Within r²SCAN+rVV10, P42/nmc tetragonal HfO₂ containing 3.12% magnesium and 6.25% niobium on the metal sites (σ = 0, single SQS configuration, Hf₂₉Nb₂MgO₆₄) (remark: the cell is held, and may deform if free) is found to have an effective polar phonon frequency ω_eff of 159 1/cm.